DFT results

crystal & theory & remark & work of separation per unit area [J/m2] \\
\hline
the Σ5 (670)/(9-20)[001] asymmetric tilt grain boundary in fcc Rh & GGA-PBEsol & not checked against measurements & 4.19 \\